Calculations on CsDyZnTe3 (space group Cmcm) with r²SCAN yield a shear elastic modulus of 13 GPa and a modulus of elasticity of 31 GPa.
With r2SCAN+U, we obtain for MnPdSO$_{6}$ (space group P-31c) a shear elastic modulus of 74 GPa and a modulus of elasticity of 191 GPa.
Calculations on RaPtS2 (space group Cmcm) with r2SCAN+U yield a shear elastic modulus of 15 GPa and a modulus of elasticity of 41 GPa.
With r2SCAN+rVV10, we obtain for RaF$_{2}$ (space group Fm-3m) a shear elastic modulus of 22 GPa and a modulus of elasticity of 59 GPa.
With r2SCAN+U, we obtain for Ni$_{3}$Fe$_{2}$(HPO$_{3}$)$_{4}$(SeO$_{3}$)$_{2}$·2H$_{2}$O (space group P-1) a shear elastic modulus of 24 GPa and a modulus of elasticity of 63 GPa.
With r²SCAN, we obtain for Na$_{4}$Sn (space group I4/m) a shear elastic modulus of 8 GPa and a modulus of elasticity of 20 GPa.
Calculations on La$_{2}$MgNiO$_{6}$ (space group R-3) with r2SCAN+U+rVV10 yield a shear elastic modulus of 76 GPa and a modulus of elasticity of 200 GPa.
Calculations on Zr$_{2}$Zn$_{3}$Al (space group R-3m) with r²SCAN yield a shear elastic modulus of 75 GPa and a modulus of elasticity of 185 GPa.